[r²SCAN] Sr₆Ru₃O₁₄ (P3): formation energy per atom = -2.2 eV/atom
[vdW-DF3-opt2] ZrNbTe₄ (C2/m): formation energy per atom = -0.6 eV/atom
[r2SCAN+rVV10] LaGaSn (Cmcm), no spin: formation energy per atom = -0.5 eV/atom
[r2SCAN+rVV10] B27 titanium monosilicide: formation energy per atom = -0.8 eV/atom; vs measured: formation enthalpy -39.2 kcal/mol (298 K)
[r2SCAN+rVV10] CaBi3O6 (C2/c): formation energy per atom = -1.6 eV/atom
[r2SCANh] Mg₄TiN₄ (Cmcm): formation energy per atom = -1.1 eV/atom
[r2SCANh] MgHg12Cd11O24 (C2/m): formation energy per atom = -0.9 eV/atom
[r²SCAN] GdFe₂Ge₂ (I4/mmm): formation energy per atom = -0.4 eV/atom